First-principles data

Zn3AuNiRhZr3 (P3), neutral point defect Au_Zr, 27-atom host supercell, chemical potentials taken from the elemental phases by DFT-HSE06 (remark: doubtful: it includes the strain energy of another functional's geometry) → defect formation energy 1.60 eV
Ga5AlNP5 (Pm), neutral Ga vacancy (site 5 of 5), 24-atom cell, from the pure elements by DFT-r2SCAN → defect formation energy 4.62 eV
BaIn2Sb (P4mm), neutral In vacancy, 32-atom cell, from the pure elements by DFT-PBEsol → defect formation energy 0.56 eV
Al4GaInAs6 (Cm), neutral point defect Vac_As (site 2 of 6), 36-atom host supercell, chemical potentials taken from the elemental phases by DFT-r2SCAN → defect formation energy 3.85 eV